Calculated properties

DD-r²SCANH predicts that sellaite (MgF₂) has a computed energy band gap of 13.7 eV. Experimentally, it has an optical gap of 11.8 eV (single crystal, approximate one-photon absorption edge).